Computed values

According to DFT-PBEsol, AgAl₂AuLa₈ [No. 139] (remark: doubtful: the cell and its end members may not have kept one structure) has an energy of mixing from La4AgAl and La4AuAl in the P4/mmm structure of -3.075 meV/atom.